Calculated properties

Formula; Symmetry; Method; Formation enthalpy [eV per atom]
Pu2HCl8; #2; r²SCAN+rVV10; -2.0
Rb3Bi2Cl9; P321; r²SCAN+rVV10; -1.7